Calculated properties

RPBE//rev-vdW-DF2 gives MoO2I adsorbed on Si-terminated hexagonal MoSi2(10-11) (remark: the same calculation in rev-vdW-DF2 missed its lab check on binding energies) a Gibbs free energy change on adsorption (harmonic) at 200 °C and 10 Pa of -1.77 eV, a Gibbs free energy change on adsorption (harmonic) at 300 °C and 10 Pa of -1.46 eV and a Gibbs free energy change on adsorption (harmonic) at 400 °C and 10 Pa of -1.15 eV.
r²SCAN+rVV10//rev-vdW-DF2 gives O2 adsorbed on the Ir (211) facet (remark: the same calculation in rev-vdW-DF2 missed its lab check on binding energies) a Gibbs free energy change on adsorption (harmonic) at 200 °C and 10 Pa of -1.31 eV, a Gibbs free energy change on adsorption (harmonic) at 300 °C and 10 Pa of -1.07 eV and a Gibbs free energy change on adsorption (harmonic) at 400 °C and 10 Pa of -0.82 eV.
RPBE//rev-vdW-DF2 predicts that RuF5 on Al-terminated RuAl(100) (remark: the same calculation in rev-vdW-DF2 missed its lab check on binding energies) has a Gibbs free energy change on adsorption (harmonic) at 200 °C and 10 Pa of -6.30 eV, a Gibbs free energy change on adsorption (harmonic) at 300 °C and 10 Pa of -6.01 eV and a Gibbs free energy change on adsorption (harmonic) at 400 °C and 10 Pa of -5.72 eV.
RPBE//rev-vdW-DF2 gives adsorbed AlH3(N(CH3)3) on W(110) (remark: the same calculation in rev-vdW-DF2 missed its lab check on binding energies) a Gibbs free energy change on adsorption (harmonic) at 200 °C and 10 Pa of -1.55 eV, a Gibbs free energy change on adsorption (harmonic) at 300 °C and 10 Pa of -1.28 eV and a Gibbs free energy change on adsorption (harmonic) at 400 °C and 10 Pa of -1.01 eV.
r²SCAN+rVV10//rev-vdW-DF2 predicts that CH3CH(CH3)CH3 adsorbed on Al-terminated γ-TiAl(110) (remark: the same calculation in rev-vdW-DF2 missed its lab check on binding energies; the slab's lower magnetic state isn't used) has a Gibbs free energy change on adsorption (harmonic) at 200 °C and 10 Pa of 0.76 eV, a Gibbs free energy change on adsorption (harmonic) at 300 °C and 10 Pa of 0.97 eV and a Gibbs free energy change on adsorption (harmonic) at 400 °C and 10 Pa of 1.18 eV.
rev-vdW-DF2 gives BH2Cl adsorbed on the Mo (110) facet (remark: this method missed its lab check on binding energies) a Gibbs free energy change on adsorption (harmonic) at 200 °C and 10 Pa of -1.45 eV, a Gibbs free energy change on adsorption (harmonic) at 300 °C and 10 Pa of -1.19 eV and a Gibbs free energy change on adsorption (harmonic) at 400 °C and 10 Pa of -0.93 eV.
rev-vdW-DF2 gives cyclo[C(CH2)CHCHCHCH] adsorbed on Ru(0001) (remark: this method missed its lab check on binding energies) a Gibbs free energy change on adsorption (harmonic) at 200 °C and 10 Pa of -2.43 eV, a Gibbs free energy change on adsorption (harmonic) at 300 °C and 10 Pa of -2.14 eV and a Gibbs free energy change on adsorption (harmonic) at 400 °C and 10 Pa of -1.86 eV.
rev-vdW-DF2 gives CH3OH adsorbed on Si-terminated TaSi2(10-12) (remark: this method missed its lab check on binding energies) a Gibbs free energy change on adsorption (harmonic) at 200 °C and 10 Pa of 0.62 eV, a Gibbs free energy change on adsorption (harmonic) at 300 °C and 10 Pa of 0.86 eV and a Gibbs free energy change on adsorption (harmonic) at 400 °C and 10 Pa of 1.10 eV.
RPBE//rev-vdW-DF2 predicts that Al(CH3)2F adsorbed on Al-terminated Al3Ta(110) (remark: the same calculation in rev-vdW-DF2 missed its lab check on binding energies) has a Gibbs free energy change on adsorption (harmonic) at 200 °C and 10 Pa of 0.65 eV, a Gibbs free energy change on adsorption (harmonic) at 300 °C and 10 Pa of 0.94 eV and a Gibbs free energy change on adsorption (harmonic) at 400 °C and 10 Pa of 1.22 eV.
r²SCAN+rVV10//rev-vdW-DF2 predicts that CH3F* on NiSi(010) (Ni/Si termination, cell with b < a < c) (remark: the same calculation in rev-vdW-DF2 missed its lab check on binding energies) has a Gibbs free energy change on adsorption (harmonic) at 200 °C and 10 Pa of 0.70 eV, a Gibbs free energy change on adsorption (harmonic) at 300 °C and 10 Pa of 0.89 eV and a Gibbs free energy change on adsorption (harmonic) at 400 °C and 10 Pa of 1.07 eV.
RPBE//rev-vdW-DF2 predicts that CH3CCH adsorbed on the Co/Si termination of CoSi2(110) (remark: the same calculation in rev-vdW-DF2 missed its lab check on binding energies) has a Gibbs free energy change on adsorption (harmonic) at 200 °C and 10 Pa of -0.32 eV, a Gibbs free energy change on adsorption (harmonic) at 300 °C and 10 Pa of -0.05 eV and a Gibbs free energy change on adsorption (harmonic) at 400 °C and 10 Pa of 0.23 eV.
rev-vdW-DF2 predicts that SiH3N(CH3)2 adsorbed on Si-terminated MnP-type RhSi(011) (axes b < a < c) (remark: this method missed its lab check on binding energies; some starts fell apart, so it may be short-lived) has a Gibbs free energy change on adsorption (harmonic) at 200 °C and 10 Pa of -0.33 eV, a Gibbs free energy change on adsorption (harmonic) at 300 °C and 10 Pa of -0.04 eV and a Gibbs free energy change on adsorption (harmonic) at 400 °C and 10 Pa of 0.25 eV.
optB88-vdW//rev-vdW-DF2 predicts that CH3I adsorbed on Si-terminated TiSi2(111) (Strukturbericht C54) (remark: the same calculation in rev-vdW-DF2 missed its lab check on binding energies) has a Gibbs free energy change on adsorption (harmonic) at 200 °C and 10 Pa of 0.55 eV, a Gibbs free energy change on adsorption (harmonic) at 300 °C and 10 Pa of 0.77 eV and a Gibbs free energy change on adsorption (harmonic) at 400 °C and 10 Pa of 0.99 eV.
rev-vdW-DF2 predicts that CF3CHO adsorbed on Rh(211) (remark: this method missed its lab check on binding energies) has a Gibbs free energy change on adsorption (harmonic) at 200 °C and 10 Pa of -0.22 eV, a Gibbs free energy change on adsorption (harmonic) at 300 °C and 10 Pa of 0.06 eV and a Gibbs free energy change on adsorption (harmonic) at 400 °C and 10 Pa of 0.33 eV.
r²SCAN+rVV10//rev-vdW-DF2 predicts that SiH2I2 on Si-terminated NiSi2(111) (remark: the same calculation in rev-vdW-DF2 missed its lab check on binding energies) has a Gibbs free energy change on adsorption (harmonic) at 200 °C and 10 Pa of 0.75 eV, a Gibbs free energy change on adsorption (harmonic) at 300 °C and 10 Pa of 1.00 eV and a Gibbs free energy change on adsorption (harmonic) at 400 °C and 10 Pa of 1.25 eV.
optB88-vdW//rev-vdW-DF2 predicts that Al(C2H5)3 adsorbed on Al-terminated θ-CuAl2(001) (remark: the same calculation in rev-vdW-DF2 missed its lab check on binding energies) has a Gibbs free energy change on adsorption (harmonic) at 200 °C and 10 Pa of 0.09 eV, a Gibbs free energy change on adsorption (harmonic) at 300 °C and 10 Pa of 0.37 eV and a Gibbs free energy change on adsorption (harmonic) at 400 °C and 10 Pa of 0.65 eV.
r²SCAN+rVV10//rev-vdW-DF2 gives SiBrI3 adsorbed on Si-terminated Mo3Si(110) (remark: the same calculation in rev-vdW-DF2 missed its lab check on binding energies) a Gibbs free energy change on adsorption (harmonic) at 200 °C and 10 Pa of -1.01 eV, a Gibbs free energy change on adsorption (harmonic) at 300 °C and 10 Pa of -0.73 eV and a Gibbs free energy change on adsorption (harmonic) at 400 °C and 10 Pa of -0.46 eV.
rev-vdW-DF2 predicts that TiBr3 adsorbed on Al-terminated Al3Ti(110) (remark: this method missed its lab check on binding energies; the program warned about an electronic state) has a Gibbs free energy change on adsorption (harmonic) at 200 °C and 10 Pa of -1.35 eV, a Gibbs free energy change on adsorption (harmonic) at 300 °C and 10 Pa of -1.07 eV and a Gibbs free energy change on adsorption (harmonic) at 400 °C and 10 Pa of -0.79 eV.
r²SCAN+rVV10//rev-vdW-DF2 gives SiI3CH3* on Si-terminated HfSi(210) (cell axes b < c < a) (remark: the same calculation in rev-vdW-DF2 missed its lab check on binding energies; an adsorbate has partly split; some starts fell apart, so it may be short-lived) a Gibbs free energy change on adsorption (harmonic) at 200 °C and 10 Pa of -1.04 eV, a Gibbs free energy change on adsorption (harmonic) at 300 °C and 10 Pa of -0.77 eV and a Gibbs free energy change on adsorption (harmonic) at 400 °C and 10 Pa of -0.51 eV.
RPBE//rev-vdW-DF2 predicts that I adatom on Si-terminated NbSi2(10-12) (remark: the same calculation in rev-vdW-DF2 missed its lab check on binding energies) has a Gibbs free energy change on adsorption (harmonic) at 200 °C and 10 Pa of -1.25 eV, a Gibbs free energy change on adsorption (harmonic) at 300 °C and 10 Pa of -1.05 eV and a Gibbs free energy change on adsorption (harmonic) at 400 °C and 10 Pa of -0.84 eV.
RPBE//rev-vdW-DF2 gives O2 on Si-terminated Mo5Si3(110) (remark: the same calculation in rev-vdW-DF2 missed its lab check on binding energies; some starts fell apart, so it may be short-lived) a Gibbs free energy change on adsorption (harmonic) at 200 °C and 10 Pa of -0.98 eV, a Gibbs free energy change on adsorption (harmonic) at 300 °C and 10 Pa of -0.73 eV and a Gibbs free energy change on adsorption (harmonic) at 400 °C and 10 Pa of -0.49 eV.
optB88-vdW//rev-vdW-DF2 predicts that AlH2(EtCp) adsorbed on Al/Ir-terminated IrAl(110) (remark: the same calculation in rev-vdW-DF2 missed its lab check on binding energies; a bond is so stretched that an adsorbate may be little more than its pieces; a pose with a barely broken bond is lower; some starts fell apart, so it may be short-lived) has a Gibbs free energy change on adsorption (harmonic) at 200 °C and 10 Pa of -1.84 eV, a Gibbs free energy change on adsorption (harmonic) at 300 °C and 10 Pa of -1.55 eV and a Gibbs free energy change on adsorption (harmonic) at 400 °C and 10 Pa of -1.27 eV.
rev-vdW-DF2 gives I2(ads) on IrSi(011) (b < a < c setting) with outermost Si layer (remark: this method missed its lab check on binding energies; some starts fell apart, so it may be short-lived) a Gibbs free energy change on adsorption (harmonic) at 200 °C and 10 Pa of 0.03 eV, a Gibbs free energy change on adsorption (harmonic) at 300 °C and 10 Pa of 0.26 eV and a Gibbs free energy change on adsorption (harmonic) at 400 °C and 10 Pa of 0.49 eV.
optB88-vdW//rev-vdW-DF2 predicts that AlH2Cl adsorbed on the Cu (111) facet (remark: the same calculation in rev-vdW-DF2 missed its lab check on binding energies) has a Gibbs free energy change on adsorption (harmonic) at 200 °C and 10 Pa of -0.29 eV, a Gibbs free energy change on adsorption (harmonic) at 300 °C and 10 Pa of -0.04 eV and a Gibbs free energy change on adsorption (harmonic) at 400 °C and 10 Pa of 0.21 eV.